DFT results

transition-state theory on ωB97M-V//r2SCAN+rVV10 predicts that bis(ethylcyclopentadienyl)ruthenium adsorbed on a full inhibitor layer of tris(dimethylamino)(methyl)silane (bound by SiMe(NMe2)3 + H* → SiC5H15N2* + C2H7N; 1.4 per nm²), less one molecule per cell, on a-SiO$_{2}$ slab with 4.1 surface OH per nm² (at a gas pressure of 10 Pa, in a 1.45 nm² simulation cell) (remark: not checked against measurements; one patch of a glass that a learned potential made; the slab has a lower form; with estimated vibrations) has a log10 of the equilibrium fractional coverage by the intact molecule, ignoring reactions (250 °C) of -3.2.